Computed values

1. hexagonal lanthanum(III) oxide [P-3m1], F–Ge defect pair (F<sub>O</sub>–Ge<sub>La</sub>), charge -1, spin 1/2, on the O site with 4 La at a mean 2.39 Å, about C1 symmetry, nucleus: La with 7 O at 2.35 to 2.81 Å, 3.9 Å from the atom with the most spin: HSE06 (remark: this charge is never the stable one; the isotropic part lacks core polarization) isotropic ¹³⁹La hyperfine coupling a 15.8 MHz, axial ¹³⁹La hyperfine coupling b (A∥ = a + 2b) 1.91 MHz
2. anatase titanium(IV) oxide, Ti vacancy (V<sub>Ti</sub>), total magnetic moment 2 μB for q = 0 and 1 μB for q = -1, metastable configuration at q = -1: DD-r²SCAN (remark: one charge is never the lowest (negative U); the host also self-traps holes; such values missed their lab check) vertical emission energy if radiative (hole capture at charge -1) 0.70 eV
3. reaction CoCp(CO)2* → Co(cyclo[CCHCHCHCH])(CO)2* + H* on Si-terminated CoSi2(111) precovered with 5.4 CH3 per nm², lateral cell area: 1.49 nm²: rev-vdW-DF2 (remark: this method missed its lab check on clean surfaces' barriers; the surface itself rearranges) activation barrier from the adsorbed reactant 0.94 eV, energy of the transition state relative to the gas-phase reactant -0.26 eV
4. baddeleyite-type hafnium dioxide, S–W defect pair (S<sub>O</sub>–W<sub>Hf</sub>), charge +1, spin 1/2, on the O site with 4 Hf at a mean 2.20 Å, about C1 symmetry, nucleus: O with 1 W at 1.86 Å and 2 Hf at 2.12 to 2.21 Å, 1.86 Å from the atom with the most spin: r²SCAN on HSE06 geometries quadrupole coupling eQVzz/h of ¹⁷O 2.42 MHz, net spin on the atom (in its Voronoi cell) 0.041 electrons
5. isolated magnesium adatom at a B step on Mg(0001): PBEsol (remark: the same calculation in r2SCAN+rVV10 missed its lab check on barriers) hopping barrier on the upper terrace 0.011 eV, hopping barrier along the step's foot 0.145 eV, barrier for descending the step by a hop, from its upper edge 0.131 eV, Ehrlich-Schwoebel barrier by a hop (descent saddle less terrace saddle) 0.120 eV, barrier for descending the step by exchange, from its upper edge 0.006 eV, Ehrlich-Schwoebel barrier by exchange (descent saddle less terrace saddle) -0.005 eV
6. a-In–Ga–Zn–O with cation ratio In:Ga:Zn = 1:2:1, O atom (bonded to 3 Ga at 1.86 to 1.94 Å), defect-free, melt-quenched sample 8: HSE06 on r²SCAN geometries (remark: such values missed their lab check; a learned potential made the glass) quadrupole coupling C_Q of ¹⁷O 4.68 MHz
7. silanol-terminated alpha-cristobalite SiO<sub>2</sub> (101) surface, 4.9 OH nm⁻², all single silanols, etch step (*O)SiF3 + HF(g) + NH3(g) → *OH + NH3(g) + SiF4(g) (HF breaking the last Si-O back bond, with NH3 as the proton's relay; once the site has reacted with 2 HF), A = 1.63 nm² per surface cell: transition-state theory on ωB97M-V//r²SCAN+rVV10 with a CCSD(T) cluster correction (remark: r2SCAN+rVV10 missed its lab check on barriers; a higher saddle may lie on the way; a lower path may exist; the products lie above the transition state) log10 of the rate constant of crossing the barrier in s⁻¹ (from the adsorbed state, 25 °C) -0.2, log10 of the rate constant of crossing the barrier in s⁻¹ (from the adsorbed state, 250 °C) 5.5, log10 of the rate constant of crossing the barrier in s⁻¹ (from the adsorbed state, 600 °C) 8.6
8. Ni(CO)<sub>3</sub> on NiSi<sub>2</sub>(111) with Si termination and an Ni precoverage of 15.6 per nm², lateral cell area: 1.15 nm²: optB88-vdW//rev-vdW-DF2 (remark: the same calculation in rev-vdW-DF2 missed its lab check on clean surfaces; it binds differently on the clean surface) change in adsorption energy from the clean surface (positive if weaker) -1.83 eV
9. O at the transition state for diffusion into the stepped Ir(211) surface, 5.5×10¹⁴ O atoms/cm² adlayer (4 per cell), weakest-bound atom, others on the surface, between most stable sites at ≤ 2.15 Å and 2.15–4.3 Å depth: rev-vdW-DF2 height of O above the clean surface's top atoms -3.00 Å, distance from O to the nearest Ir 1.92 Å, distance from O to the nearest other O of the layer 4.68 Å, Bader charge of O -0.85 e
10. bare wurtzite ZnO(10-10), ordered monolayer of the amine C6H7N (R-NH2 → RNH2*, R = phenyl), coverage 2.98 molecules nm⁻², 1 per surface cell: rev-vdW-DF2 (remark: this kind of calculation missed its lab check) monolayer thickness (from the uncoated surface's top atom to the molecules', not counting H) 4.3 Å
11. magnesium aluminium oxide spinel [Fd-3m], substitutional Ce on the Mg site (Ce<sub>Mg</sub>): r²SCAN with HSE06 band edges (remark: a further charge may be stable; not checked against measurements) highest stable charge 2 e, lowest stable charge 0.00 e
12. F⁻ attack on the Si-Si bond of SiH<sub>3</sub>-SiH<sub>3</sub> in aqueous solution (silicon cluster model), associative pathway, 2 additional explicit waters, etchant concentration 1 mol/L: r²SCAN-D4/SMD//B3LYP-D4 (remark: this method missed its lab check) Gibbs energy of the reactant complex relative to the separated reactants (25 °C) 27.7 kJ/mol, Gibbs energy of the first transition state relative to the separated reactants (Si-F forms, 25 °C) 42.8 kJ/mol, Gibbs energy of the first intermediate relative to the separated reactants (adduct, 25 °C) 37.9 kJ/mol, Gibbs energy of the second intermediate relative to the separated reactants (with the bond broken and a new group on the center, 25 °C) 78.4 kJ/mol, Gibbs energy of the third intermediate relative to the separated reactants (with the bond broken and a new group on the center, 25 °C) 72.6 kJ/mol, Gibbs energy of the fourth transition state relative to the separated reactants (H transfer, 25 °C) 63.4 kJ/mol